First-principles data

Formula  Symmetry  Method  E_f [eV atom⁻¹]
MoW6Co  P-6m2, hexagonal  GGA-PBEsol  0.45
LaBiAl2O6  R32  r2SCAN+D3(BJ)-ATM  -2.97